Computed values

MgSr [Pm-3m] by DFT-LDA -> C44 22.65 GPa, longitudinal acoustic velocity (polycrystalline average) 3.897 km/s, transverse sound velocity vt of the polycrystalline aggregate 2.261 km/s, elastic-constant Debye temperature TD 231.7 K
Co4NiCu3 [R-3m] by PET-OMat-S (machine-learned potential) -> C44 64.42 GPa, Poisson's ratio from the Hill-averaged bulk and shear moduli 0.316, longitudinal acoustic velocity (polycrystalline average) 5.561 km/s, transverse sound velocity vt of the polycrystalline aggregate 2.883 km/s, elastic-constant Debye temperature TD 429.8 K
Ti2PtNiCu2Al2 [P-4m2] by SevenNet-l3i5 (machine-learned potential) -> C44 57.85 GPa, Poisson's ratio from the Hill-averaged bulk and shear moduli 0.414, longitudinal acoustic velocity (polycrystalline average) 4.868 km/s, transverse sound velocity vt of the polycrystalline aggregate 1.862 km/s, elastic-constant Debye temperature TD 263.0 K
VPb2 [P6_222] by MACE-MPA-0 (machine-learned potential) (remark: not the ground state; doubtful: it relaxed to a cell whose proportions differ from the given one's by over 8%) -> C44 9.80 GPa, Poisson's ratio from the Hill-averaged bulk and shear moduli 0.378, longitudinal acoustic velocity (polycrystalline average) 2.319 km/s, transverse sound velocity vt of the polycrystalline aggregate 1.026 km/s, elastic-constant Debye temperature TD 118.4 K
Ta4Mo3 [I4/mmm] by PET-MAD-S 1.6 (machine-learned potential) -> C44 70.24 GPa, Poisson's ratio from the Hill-averaged bulk and shear moduli 0.307, longitudinal acoustic velocity (polycrystalline average) 4.467 km/s, transverse sound velocity vt of the polycrystalline aggregate 2.357 km/s, elastic-constant Debye temperature TD 305.0 K
KDyTe2 [R-3m] by MACE-MPA-0 (machine-learned potential) -> C44 16.99 GPa, Poisson's ratio from the Hill-averaged bulk and shear moduli 0.255, longitudinal acoustic velocity (polycrystalline average) 3.146 km/s, transverse sound velocity vt of the polycrystalline aggregate 1.804 km/s, elastic-constant Debye temperature TD 180.4 K
PdNiSi [P4/nmm] by SevenNet-l3i5 (machine-learned potential) -> C44 36.04 GPa, Poisson's ratio from the Hill-averaged bulk and shear moduli 0.397, longitudinal acoustic velocity (polycrystalline average) 5.621 km/s, transverse sound velocity vt of the polycrystalline aggregate 2.327 km/s, elastic-constant Debye temperature TD 334.2 K
GaScAl2N4 [I-4m2] by MACE-MPA-0 (machine-learned potential) -> C44 181.3 GPa, Poisson's ratio from the Hill-averaged bulk and shear moduli 0.251, longitudinal acoustic velocity (polycrystalline average) 8.928 km/s, transverse sound velocity vt of the polycrystalline aggregate 5.147 km/s, elastic-constant Debye temperature TD 797.9 K
PbV2O6 [P-31m] by MACE-MPA-0 (machine-learned potential) -> C44 29.33 GPa, Poisson's ratio from the Hill-averaged bulk and shear moduli 0.319, longitudinal acoustic velocity (polycrystalline average) 5.113 km/s, transverse sound velocity vt of the polycrystalline aggregate 2.634 km/s, elastic-constant Debye temperature TD 370.4 K
CdZn4Te5 [R-3m] by PET-OMAD-S (machine-learned potential) -> C44 31.87 GPa, Poisson's ratio from the Hill-averaged bulk and shear moduli 0.347, longitudinal acoustic velocity (polycrystalline average) 3.384 km/s, transverse sound velocity vt of the polycrystalline aggregate 1.637 km/s, elastic-constant Debye temperature TD 191.3 K
Nb2Ni2In [P4/mbm] by MACE-MPA-0 (machine-learned potential) -> C44 77.65 GPa, Poisson's ratio from the Hill-averaged bulk and shear moduli 0.343, longitudinal acoustic velocity (polycrystalline average) 5.282 km/s, transverse sound velocity vt of the polycrystalline aggregate 2.582 km/s, elastic-constant Debye temperature TD 344.5 K
Pd3Ni5 [P4/mmm] by EAM (force field) -> C44 81.13 GPa, Poisson's ratio from the Hill-averaged bulk and shear moduli 0.345, longitudinal acoustic velocity (polycrystalline average) 4.664 km/s, transverse sound velocity vt of the polycrystalline aggregate 2.271 km/s, elastic-constant Debye temperature TD 326.8 K
KScIn2Br6 [R3] by PET-OMat-S (machine-learned potential) -> C44 5.22 GPa, Poisson's ratio from the Hill-averaged bulk and shear moduli 0.379, longitudinal acoustic velocity (polycrystalline average) 2.138 km/s, transverse sound velocity vt of the polycrystalline aggregate 0.944 km/s, elastic-constant Debye temperature TD 94.50 K
Ga2AlB2P5 [R3m] by PET-OMAD-S (machine-learned potential) -> C44 49.37 GPa, Poisson's ratio from the Hill-averaged bulk and shear moduli 0.261, HV (empirical estimate) 8.723 GPa, longitudinal acoustic velocity (polycrystalline average) 7.202 km/s, transverse sound velocity vt of the polycrystalline aggregate 4.097 km/s, elastic-constant Debye temperature TD 532.1 K
Al5NPAs3 [R3m] by PET-MAD-S 1.6 (machine-learned potential) -> C44 38.62 GPa, Poisson's ratio from the Hill-averaged bulk and shear moduli 0.371, HV (empirical estimate) 3.561 GPa
Ca2Rh3P [R-3m] by PET-OMat-S (machine-learned potential) -> C44 28.34 GPa, Poisson's ratio from the Hill-averaged bulk and shear moduli 0.336, longitudinal acoustic velocity (polycrystalline average) 5.103 km/s, transverse sound velocity vt of the polycrystalline aggregate 2.538 km/s, elastic-constant Debye temperature TD 329.2 K
CdAl2Te4 [P-42m], in the ZnAl2Te4 lattice by PET-OMAD-S (machine-learned potential) -> C44 22.67 GPa, Poisson's ratio from the Hill-averaged bulk and shear moduli 0.315, longitudinal acoustic velocity (polycrystalline average) 3.499 km/s, transverse sound velocity vt of the polycrystalline aggregate 1.818 km/s, elastic-constant Debye temperature TD 195.5 K
BaLaPt [P4/nmm] by r²SCAN -> C44 2.35 GPa, Poisson's ratio from the Hill-averaged bulk and shear moduli 0.403
Ni6SiSb [P4/mmm] by MACE-MPA-0 (machine-learned potential) -> C44 92.27 GPa, Poisson's ratio from the Hill-averaged bulk and shear moduli 0.317, longitudinal acoustic velocity (polycrystalline average) 5.665 km/s, transverse sound velocity vt of the polycrystalline aggregate 2.934 km/s, elastic-constant Debye temperature TD 429.4 K
VAs2 [I4/mmm] by PET-OMat-S (machine-learned potential) -> C44 58.02 GPa, Poisson's ratio from the Hill-averaged bulk and shear moduli 0.295, longitudinal acoustic velocity (polycrystalline average) 5.104 km/s, transverse sound velocity vt of the polycrystalline aggregate 2.754 km/s, elastic-constant Debye temperature TD 366.8 K
Ca2Ni4AgAs3 [P-4m2] by PET-OMat-S (machine-learned potential) -> C44 34.70 GPa, Poisson's ratio from the Hill-averaged bulk and shear moduli 0.347, longitudinal acoustic velocity (polycrystalline average) 4.715 km/s, transverse sound velocity vt of the polycrystalline aggregate 2.283 km/s, elastic-constant Debye temperature TD 298.2 K
YIr2P2 [P4/nmm] by SevenNet-l3i5 (machine-learned potential) -> C44 49.86 GPa, Poisson's ratio from the Hill-averaged bulk and shear moduli 0.382, longitudinal acoustic velocity (polycrystalline average) 4.741 km/s, transverse sound velocity vt of the polycrystalline aggregate 2.071 km/s, elastic-constant Debye temperature TD 274.6 K
FeNi2Au [R-3m] by EAM (force field) -> C44 37.31 GPa, Poisson's ratio from the Hill-averaged bulk and shear moduli 0.378, longitudinal acoustic velocity (polycrystalline average) 3.886 km/s, transverse sound velocity vt of the polycrystalline aggregate 1.720 km/s, elastic-constant Debye temperature TD 246.2 K
Sc4Li3Zn [P4/mmm] by MACE-MPA-0 (machine-learned potential) -> C44 30.74 GPa, Poisson's ratio from the Hill-averaged bulk and shear moduli 0.263, longitudinal acoustic velocity (polycrystalline average) 5.034 km/s, transverse sound velocity vt of the polycrystalline aggregate 2.857 km/s, elastic-constant Debye temperature TD 345.7 K